First-principles data

bare Si0.5Ge0.5(100), with buckled dimers (p(2×2)), C atom (in C8H13Pt; bonded to H, 2 C and Pt) of reacted Pt(MeCp)Me3 (split into C8H13Pt (on Ge and Si) and CH3 (on Si)), coverage 0.82 per nm² by r²SCAN on r²SCAN+rVV10 geometries (remark: one random arrangement of the alloy; other products may be lower) -> Bader charge of C (ground state) -0.11 e
pristine monoclinic HfO2(001), C atom (bonded to 3 H and Ga; one of 2 alike) of intact adsorbed GaMe3, coverage 0.95 per nm² by r²SCAN on r²SCAN+rVV10 geometries (remark: the surface is metastable, as it has a lower form) -> Bader charge of C (ground state) -0.41 e, Bader charge of C (with the core hole, counting its charge) -1.23 e, adsorbate's gain of Bader electrons with the core hole (which overstates the charge transfer) 0.14
clean hexagonal La2O3(0001), C atom (bonded to 3 H and C; one of 2 alike) of intact adsorbed acetylacetone (enol), coverage 0.83 per nm² by r²SCAN on r²SCAN+rVV10 geometries (remark: at best metastable, as a reacted form is lower) -> Bader charge of C (ground state) -0.03 e, range of the initial-state C 1s shifts over the like atoms (highest less lowest) 0.25 eV
(0001) face of beta-Si3N4 bearing 6.0 NH2 and 6.0 NH species per square nanometre, C atom (in C4H13N2Si; bonded to N and 3 C) of the adsorbed product of the step N-SiH2(NHtBu)* + NH2 → N-SiH(NH2)(NHtBu)* + H (earlier: SiH2(NHtBu)2 binds at N-H and loses NHtBu as tBuNH2), coverage 0.67 per nm² by r²SCAN on r²SCAN+rVV10 geometries (remark: the product may have lower forms) -> Bader charge of C (ground state) 0.45 e, Bader charge of C (with the core hole, counting its charge) -0.68 e, adsorbate's gain of Bader electrons with the core hole (which overstates the charge transfer) 0.11
clean Cu(100), C atom (in C6H16NSi; bonded to 3 H and C; one of 4 alike) of reacted SiH3(NiPr2) (split into C6H16NSi (on Cu) and H (on Cu)), coverage 0.99 per nm² by r²SCAN on r²SCAN+rVV10 geometries (remark: other products may be lower) -> Bader charge of C (ground state) 0.01 e, range of the initial-state C 1s shifts over the like atoms (highest less lowest) 0.12 eV
α-cristobalite SiO2(101) with 4.9 NH2 per nm², C atom (in C6H18N3Zr; bonded to 3 H and N; one of 6 alike) of the adsorbed product of the step N-H* + Zr(NMe2)4 → N-Zr(NMe2)3* + HNMe2, coverage 0.61 per nm² by r²SCAN on r²SCAN+rVV10 geometries (remark: one of several forms of this termination; the surface is metastable, as it has a lower form; the product may have lower forms) -> Bader charge of C (ground state) 0.37 e, Bader charge of C (with the core hole, counting its charge) -0.77 e, adsorbate's gain of Bader electrons with the core hole (which overstates the charge transfer) 0.09, range of the initial-state C 1s shifts over the like atoms (highest less lowest) 0.26 eV
clean Ru(0001), C atom (bonded to H and 2 C) of intact adsorbed Pt(MeCp)Me3, coverage 0.99 per nm² by r²SCAN on r²SCAN+rVV10 geometries (remark: partly dissociated, with a bond stretched by over 18%; at best metastable, as a reacted form is lower) -> Bader charge of C (ground state) 0.03 e, Bader charge of C (with the core hole, counting its charge) -1.22 e, adsorbate's gain of Bader electrons with the core hole (which overstates the charge transfer) 0.78